## Ga/Lu co-substituted wurtzite AlN with cation-site fractions of 16.7% Ga and 16.7% Lu, stress-free, one quasi-random Al32Ga8Lu8N48 cell
DFT-r2SCAN results
ε$_{11}$^S (static, ⊥ c): 8.95
ε$_{zz}$ (static, z ∥ c) at constant strain: 10.79

## In-substituted wurtzite AlN (33.3% cation-site substitution), (0001) film at +3% biaxial strain, one quasi-random Al32In16N48 cell
DFT-PBEsol results
remark: not checked against measurements
ε$_{11}$^S (static, ⊥ c): 10.48
ε$_{zz}$ (static, z ∥ c) at constant strain: 12.04

## wurtzite AlN with Zn on 4.17% of the cation sites and Ti on 4.17% of the cation sites, stress-free, one quasi-random Al44Zn2Ti2N48 cell
DFT-PBEsol results
ε$_{11}$^S (static, ⊥ c): 8.75
ε$_{zz}$ (static, z ∥ c) at constant strain: 10.63

## wurtzite ZnO with Mg on 50% of the cation sites, (0001) film at +1% biaxial strain, one quasi-random Zn24Mg24O48 cell
DFT-PBEsol results
remark: not checked against measurements
ε$_{11}$^S (static, ⊥ c): 7.41
ε$_{zz}$ (static, z ∥ c) at constant strain: 8.80